{"formula": "NiPtCo3Fe5", "sg": "P4mm, tetragonal", "case": "(110) slab, film thickness 7.7 Å", "xc": "HSE06", "total magnetic moment per atom [Bohr magnetons per atom]": 2.31}